DFT results

Ba₃Mg₂As₄ (C2/m, no. 12); r²SCAN+rVV10; volume: 29.3 Å3/atom
Na₂InMoF₈ (Cmmm, no. 65); r²SCAN+U; nearest-neighbour In–F distance: 2.02 Å; nearest-neighbour Mo–F distance: 2.03 Å; nearest-neighbour Na–F distance: 2.23 Å
BaPdAg₂In₄ (R3̄m, no. 166); r2SCAN meta-GGA; avg. Bader charge (Ba): 1.25 e; avg. Bader charge (Pd): -0.68 e; avg. Bader charge (Ag): -0.48 e; avg. Bader charge (In): 0.10 e
Ba₃Mn₂PtO₉ (R3̄m, no. 166); r²SCAN+U; hole effective mass in the ab plane: 5.4 m_e; hole effective mass along the c axis: 2.7 m_e